CCSD(T)//ωB97X-D3(BJ) predicts that the gas-phase dissociative electron attachment e⁻ + AlH(nBu) → AlH + nBu⁻ (remark: not checked against measurements) has a minimum energy thermochemically required for the reaction at 0 K of 1.73 eV.
transition-state theory on ωB97M-V//PBE0-D3(BJ) gives the gas-phase reaction B(iPr)3 → BH(iPr)2 + propene (remark: not checked against measurements) a log10[k∞(200 °C)/s⁻¹] of -2.0, a log10[k∞(300 °C)/s⁻¹] of 0.6 and a log10[k∞(400 °C)/s⁻¹] of 2.5.
r²SCAN on r²SCAN+rVV10 geometries predicts that a proton bound to O at the 180° domain wall on (11-20) in R3c LiNbO3 (the Y wall, charge +1, defect at (0.625, 0.875, 0.25) of the non-polar parent's rhombohedral cell, one defect per 82 Å² of wall) (remark: not checked against measurements; uncorrected for its images' field, which can attract the wall) has a ΔE‡ of the domain-wall step through the defect, easier direction of 0.220 eV, a harder-direction activation barrier for a domain-wall step across the defect of 0.252 eV, a maximum cumulative energy rise as the domain wall passes the defect, easier direction of 0.440 eV and a highest overall energy barrier for domain-wall motion past the defect in the harder direction of 0.468 eV.
HSE06-D3(BJ)//r²SCAN+rVV10 gives the reaction SiH3Cl(g) → SiH2Cl* + H* (dissociative adsorption) at the two atoms of one dimer (bare Si and bare Si) on otherwise H-terminated Si(001)-(2×1) (2.36 nm² surface cell) (remark: not checked against measurements) a pre-reaction adsorption energy, negative when bound of -0.56 eV and a reaction energy relative to the separated reactants of -2.55 eV.